* Fe4Pt3Pd (Pmmm): DFT-PBEsol volume 13 Å³/atom
* K2TlPO4 (Imm2), +1.5% biaxial strain in the (001) plane, other dimensions held: DFT-HSE06 electron effective mass 0.93 m_e
* Ca2MgMoO6 (C2/m): DFT-PBEsol calculated smallest direct gap 2.353 eV
* Mn2PdNi6 (C2/m): LDA (VWN) magnetic moment 1.1 μB/atom